Ba3Ge2O4Te3 (R3m): calculated and measured properties

Density
- measured: 5.366 g/cm³ (trigonal, X-ray density)
- calculated, HSEsol: 5.45 g/cm³
- calculated, r2SCAN: 5.24 g/cm³
- calculated, r²SCAN+rVV10: 5.35 g/cm³

Band gap
- measured: 2.08 eV (trigonal)
- calculated, DD-r²SCANH with spin-orbit coupling: 2.91 eV
- calculated, HSE06: 2.10 eV
- calculated, G0W0 from r²SCAN: 3.11 eV
- calculated, r²SCAN+rVV10: 1.83 eV
- calculated, G0W0 from r²SCAN, by G0W0 to which the spectrum is moved: 3.11 eV
- calculated, r2SCAN: 1.54 eV
- calculated, HSEsol: 2.38 eV